Simulation summary

reaction Mo((CH3)3CN)2Cl2(g) + 2 AlH3(N(CH3)3)(g) → Mo(s) + 2 AlCl(g) + 3/2 CH3C(CH2)CH3(g) + 2 N(CH3)3(g) + 2 HCN(g) + 5 H2(g) | CCSD(T) with measured sublimation enthalpies | ΔH_r at 298 K: 5.35 eV
reaction Ru(C2H5)Cp(CO)2(g) + 7 O2(g) → Ru(s) + 7 CO2(g) + 2 CO(g) + 5 H2(g) | CCSD(T) with measured sublimation enthalpies | ΔH_r at 298 K: -28.69 eV
reaction 12 Al(CH3)2Cl(g) + ScBr3(g) → Al3Sc(s) + 6 Al(CH3)Cl2(g) + 3 AlBr(g) + 18 CH3(g) | ωB97M-V with measured sublimation enthalpies and rev-vdW-DF2's formation energy of the solid (remark: this method missed its lab check) | ΔH_r at 298 K: 36.08 eV
the reaction Rh(MeCp)(chd)(g) + 12 NH3(g) → Rh(s) + 12 HCN(g) + 39/2 H2(g), chd: 1,3-cyclohexadiene | ωB97M-V with measured sublimation enthalpies (remark: this method missed its lab check) | ΔH_r at 298 K: 21.19 eV
reaction Nb(CH3O)5(g) + 4 SiH3Cl(g) → NbSi2(s) + 2 SiCl2(g) + 5 CO(g) + 27/2 H2(g) | ωB97M-V with measured sublimation enthalpies and rev-vdW-DF2's formation energy of the solid (remark: this method missed its lab check) | ΔH_r at 298 K: 8.46 eV
reaction Ti(C6H6)2(g) + 1/2 [AlI3]2(g) + 3/2 H2(g) → TiAl(s) + 2 C6H6(g) + 3 HI(g) | ωB97M(2) with measured sublimation enthalpies and rev-vdW-DF2's formation energy of the solid (remark: the same calculation in ωB97M-V missed its lab check) | ΔH_r at 298 K: 2.57 eV
reaction [RuCl2(CO)3]2(g) + 5/3 Si3H8(g) → Ru2Si3(s) + 2 SiCl2(g) + 6 CO(g) + 20/3 H2(g) | ωB97M-V with measured sublimation enthalpies and rev-vdW-DF2's formation energy of the solid (remark: this method missed its lab check) | ΔH_r at 298 K: -0.79 eV
reaction PtF6(g) + 3 SiH3CH3(g) → PtSi(s) + 2 SiF3CH3(g) + 9/2 H2(g) + CH3(g) | ωB97M(2) with measured sublimation enthalpies and rev-vdW-DF2's formation energy of the solid (remark: the same calculation in ωB97M-V missed its lab check) | ΔH_r at 298 K: -18.61 eV
the reaction Ta(CH3O)5(g) + 2 SiH3CH3(g) → TaSi2(s) + 5 CO(g) + 19/2 H2(g) + 2 CH4(g) | ωB97M-V with measured sublimation enthalpies and rev-vdW-DF2's formation energy of the solid (remark: this method missed its lab check) | ΔH_r at 298 K: 6.68 eV
reaction Ru(chd)(CO)3(g) + 6 Al(C2H5)3(g) → RuAl6(s) + C6H6(g) + 9 C2H4(g) + 9 C2H6(g) + 3 CO(g) + H2(g), chd: 1,3-cyclohexadiene | ωB97M(2) with measured sublimation enthalpies and rev-vdW-DF2's formation energy of the solid (remark: the same calculation in ωB97M-V missed its lab check) | ΔH_r at 298 K: 1.34 eV
the reaction Ni(CH2CHCH2)2(g) + 3 AlH(CH3)2(g) → NiAl3(s) + 6 C2H2(g) + 19/2 H2(g) | CCSD(T) with measured sublimation enthalpies and rev-vdW-DF2's formation energy of the solid | ΔH_r at 298 K: 10.75 eV
reaction 1/3 Al(C2H5)3(g) + IrCl(CO)3(g) → Ir(s) + 1/3 AlCl3(g) + 1/2 C2H4(g) + 1/2 C2H6(g) + 3 CO(g) | CCSD(T) with measured sublimation enthalpies | ΔH_r at 298 K: 0.29 eV
reaction Ni(tmeda)Cl2(g) + 2 SiH2Cl2(g) → NiSi(s) + tmeda(g) + SiCl2(g) + 4 HCl(g), tmeda: tetramethylethylenediamine | ωB97M-V with measured sublimation enthalpies and rev-vdW-DF2's formation energy of the solid (remark: this method missed its lab check) | ΔH_r at 298 K: 3.04 eV
reaction NiCp2(g) + 2 SiH4(g) → NiSi2(s) + 2 CpH(g) + 3 H2(g) | ωB97M-V with measured sublimation enthalpies and rev-vdW-DF2's formation energy of the solid (remark: this method missed its lab check) | ΔH_r at 298 K: -2.13 eV
the reaction IrH(PF3)4(g) + SiH3CH3(g) → IrSi(s) + 4 PF3(g) + 3/2 H2(g) + CH4(g) | CCSD(T) with measured sublimation enthalpies and rev-vdW-DF2's formation energy of the solid | ΔH_r at 298 K: 0.77 eV
the reaction 3 Rh(C2H4)2Cp(g) + 4/3 Si3H8(g) → Rh3Si4(s) + 3 CpH(g) + 6 C2H4(g) + 23/6 H2(g) | ωB97M(2) with measured sublimation enthalpies and rev-vdW-DF2's formation energy of the solid (remark: the same calculation in ωB97M-V missed its lab check) | ΔH_r at 298 K: -4.68 eV
reaction 9 Cu(dmap)2(g) + 22 [Al(CH3)2Cl]2(g) → Cu9Al4(s) + 18 Al(dmap)(CH3)2(g) + 22 Al(CH3)Cl2(g) + 30 CH3(g), dmap: 1-dimethylamino-2-propoxide | ωB97M-V with measured sublimation enthalpies and rev-vdW-DF2's formation energy of the solid (remark: this method missed its lab check) | ΔH_r at 298 K: 39.92 eV
reaction 2 Ni(Me-amd)2(g) + 1/2 Si2H6(g) → Ni2Si(s) + 4 CH3NC(CH3)NCH2(g) + 7/2 H2(g), Me-amd: N,N'-dimethylacetamidinate | ωB97M(2) with measured sublimation enthalpies and rev-vdW-DF2's formation energy of the solid (remark: the same calculation in ωB97M-V missed its lab check) | ΔH_r at 298 K: 2.67 eV
CoH(PF3)4(g)/AlH(CH3)2(g) process that deposits one formula unit of solid CoAl and evolves 4 PF3(g) and 2 CH4(g) | ωB97M(2) with measured sublimation enthalpies and rev-vdW-DF2's formation energy of the solid (remark: the same calculation in ωB97M-V missed its lab check) | ΔH_r at 298 K: 1.30 eV
reaction 8 AlH3(N(CH3)3)(g) + TaI5(g) → Al3Ta(s) + 5 AlH2I(g) + 8 N(CH3)3(g) + 7 H2(g) | CCSD(T) with measured sublimation enthalpies and rev-vdW-DF2's formation energy of the solid | ΔH_r at 298 K: 2.05 eV
overall reaction TiBr4(g) + 6 SiHCl3(g) = TiSi2(s) + 4 SiCl4(g) + 4 HBr(g) + 2 HCl(g) | ωB97M-V with measured sublimation enthalpies and rev-vdW-DF2's formation energy of the solid (remark: this method missed its lab check) | ΔH_r at 298 K: 3.44 eV
the reaction TiCl4(g) + 7/2 [AlH(CH3)2]2(g) → TiAl2(s) + 4 Al(CH3)2Cl(g) + AlH2(CH3)(g) + 5 CH4(g) | ωB97M(2) with measured sublimation enthalpies and rev-vdW-DF2's formation energy of the solid (remark: the same calculation in ωB97M-V missed its lab check) | ΔH_r at 298 K: -1.89 eV
reaction RuH2(PF3)4(g) + SiCl4(g) + H2(g) → RuSi(s) + 4 PF3(g) + 4 HCl(g) | ωB97M-V with measured sublimation enthalpies and rev-vdW-DF2's formation energy of the solid (remark: this method missed its lab check) | ΔH_r at 298 K: 3.76 eV
reaction MoOCl4(g) + 5 SiH4(g) → MoSi2(s) + 2 SiCl2(g) + SiO(g) + 10 H2(g) | ωB97M-V with measured sublimation enthalpies and rev-vdW-DF2's formation energy of the solid (remark: this method missed its lab check) | ΔH_r at 298 K: -2.01 eV